Calculated properties

Within the Boltzmann equation for a metal (on r2SCAN's electron-phonon coupling, with PBEsol's spin-orbit correction), Ta4MoC4 (I4/m) is found to have a mean free path of electrons at 300 K in r2SCAN, with any correction for spin-orbit coupling of 7.2 nm, a phonon-limited resistivity at 300 K of 30.12 μΩ cm, a resistivity at 300 K of a square wire 8 nm wide in r2SCAN, with any correction for spin-orbit coupling of 42.9 μΩ cm, a Drude lifetime of the electrons at 300 K in r2SCAN, with any correction for spin-orbit coupling of 11.2 fs, a ratio of the highest to the lowest resistivity by direction in r2SCAN, with any correction for spin-orbit coupling of 1.53 and a phonon-limited resistivity at 300 K along the best direction in r2SCAN, with any correction for spin-orbit coupling of 26.65 μΩ cm.